Calculated properties

With GGA-PBEsol, we obtain for In1 Se1 Te1 Tl1 in Ima2 ((010) plane strained biaxially by -2%) a cell volume per atom of 28.6 Å³ per atom.